Calculated properties

## the reaction NiCl2* → NiCl* + Cl* on Si-terminated NiSi2(111) precovered with 15.6 Ni per nm², 1.15 nm² cell
rev-vdW-DF2 results
Ni-Cl distance in the transition state (breaking bond): 2.61 Å
magnitude of the transition state's imaginary frequency (rigid slab): 58 cm-1
net Bader charge on the adsorbate in the transition state: -0.76 e
zero-point correction to the forward barrier: -0.01 eV

## conversion of adsorbed NiCl2 and adsorbed zinc into adsorbed NiCl and adsorbed ZnCl on Ni(111)
rev-vdW-DF2 results
remark: close to its periodic image, so may depend on the cell's size
Ni-Cl distance in the transition state (breaking bond): 3.01 Å
Cl-Zn distance in the transition state (forming bond): 2.46 Å
magnitude of the transition state's imaginary frequency (rigid slab): 43 cm-1
net Bader charge on the adsorbate in the transition state: -0.26 e
zero-point correction to the forward barrier: -0.02 eV